crystal & symmetry & case & experimental value & method & remark & result \\
\hline
Ni6Cu7Al & Amm2 & Au substituting for Ni (site 6 of 6), 8.33% Au & - & r2SCAN & - & DOS near E$_F$ (about ±0.4 eV) 0.762 states/eV per atom; spin polarization P close to the Fermi level -43.54 %; total spin moment m$_s$ of the cell 3.934 μ_B; largest atomic spin magnetic moment 0.583 μ_B \\
Ga3Al5As7Sb & Cm & neutral Al-on-As antisite (site 6 of 7), 32-atom cell & - & r2SCAN+D3(BJ) & doubtful: the moment doesn't fit the electron count, so bands are partly filled on this k-mesh & total spin moment m$_s$ of the cell 1.083 μ_B; largest atomic spin magnetic moment 0.169 μ_B \\
GaAl4P2Sb3 & Cm & (010) surface, 6.2 Å film & - & r2SCAN+rVV10 & - & electron affinity (EA) 4.96 eV \\
Ca$_3$RhIn$_3$Ge$_2$ & P-62m & - & - & HSE06 & - & DOS near E$_F$ (about ±0.2 eV) 0.504 states/eV per atom \\
Hf3Pt2NiAl3 & P-62m & - & - & optPBE-vdW & doubtful: it includes the strain energy of another functional's geometry & ΔH$_f$ -0.91 eV atom⁻¹ \\
W3MoS4Te4 & - & Se substituting for S (site 2 of 2) in a sheet, 1 in 12 & - & r2SCAN & - & electron affinity (EA) 3.86 eV \\
Ba$_5$SnS$_6$ & C2/m & - & - & PBE0 & - & calculated bandgap 3.27 eV \\
MgTaRh$_2$ & P4/mmm & W$_\text{Ta}$, 1 of 8 replaced & - & r2SCAN & - & DOS near E$_F$ (about ±0.4 eV) 0.514 states/eV per atom \\
CoIn$_6$Bi$_2$ & P-62m & - & - & PBEsol & - & DOS near E$_F$ (about ±0.2 eV) 0.580 states/eV per atom; elastic constant C$_{11}$ 54.24 GPa; elastic constant C$_{12}$ 67.34 GPa; elastic constant C$_{13}$ 47.86 GPa; elastic constant C$_{33}$ 67.47 GPa; elastic constant C$_{44}$ 19.02 GPa \\
MgCd$_2$SSe$_2$ & Cmc2$_1$ & (010) face, 10.9 Å thick film & - & HSE06 & - & calculated smallest valence-to-conduction band gap at the same k-point 2.628 eV \\
Y$_2$Pt$_4$Ga$_3$Si & P-4m2 & Pb$_\text{Si}$, 1 of 4 replaced & - & PET-OMat-S (machine-learned potential) & - & energy of substitution 1.85 eV \\
ZnMoN$_2$ & P6$_3$/mmc & (11-20) face, 4.3 Å thick film & - & LDA & - & electron affinity (EA) 4.59 eV \\
CaPt$_2$B$_2$C & I4/mmm & - & - & optB88-vdW & - & DOS near E$_F$ (about ±0.4 eV) 0.174 states/eV per atom \\
CdSnZn$_2$Te$_4$ & I-4 & Sb$_\text{Cd}$, 1 of 4 replaced & - & r2SCAN & doubtful & total spin moment m$_s$ of the cell 0.500 μ_B; largest atomic spin magnetic moment 0.169 μ_B \\
D022 VAl3 & I4/mmm & Sn substituting for Al (site 2 of 2), 1 in 27 & - & r2SCAN & doubtful: the average over energy may be far from the value at the Fermi level itself, and can even change the other way & DOS near E$_F$ (about ±0.4 eV) 0.220 states/eV per atom \\
Mg$_6$VCrO$_8$ & P4/mmm & neutral Va$_\text{Mg}$ (site 1 of 3), 32-atom supercell & - & r2SCAN-L & - & DOS near E$_F$ (about ±0.4 eV) 0.164 states/eV per atom; spin polarization P close to the Fermi level -47.71 %; total spin moment m$_s$ of the cell 1.092 μ_B; largest atomic spin magnetic moment 3.040 μ_B \\
ZrPtSi & P6$_3$mc & neutral Vac$_\text{Pt}$, 36-atom supercell & - & HSE06 & - & DOS near E$_F$ (about ±0.4 eV) 0.184 states/eV per atom \\
In$_3$Ga$_2$P$_5$ & I-4m2 & - & - & HSE06 & - & calculated bandgap 1.74 eV \\
YbCuAl$_2$ & C2/m & neutral Vac$_\text{Cu}$ (site 2 of 2), 36-atom cell, chemical potentials of the pure elements & - & r2SCAN & doubtful: it includes the strain energy of another functional's geometry & formation energy E$_f$ 1.04 eV \\
Pb$_2$SeTe & Imma & Sb$_\text{Te}$ (site 2 of 2), 12.5% Sb-doped & - & HSE06 & doubtful & total spin moment m$_s$ of the cell 0.000 μ_B; largest atomic spin magnetic moment 0.000 μ_B \\
YAuIn & P31m & neutral Au$_\text{In}$, 27-atom supercell & - & r2SCAN & - & DOS near E$_F$ (about ±0.4 eV) 0.456 states/eV per atom \\
AuAl & I4/mcm & (100) surface, 13.1 Å film & bulk AuAl (phase not stated): band gap = 0 eV (metallic, no gap) & HSE03+SOC & - & calculated bandgap 0.00 eV \\
TiMo3Se2Te6 & P3m1 & Cl substituting for Te (site 1 of 6), 1 in 18 & - & BEEF-vdW & doubtful: it includes the strain energy of another functional's geometry & energy of substitution 0.14 eV \\
Zn$_2$C$_2$P$_3$N & Cc & - & - & PET-OMAD-S (machine-learned potential) & - & isotropic aggregate V$_S$ 2.217 km s⁻¹; Θ$_D$ (elastic) 272.0 K \\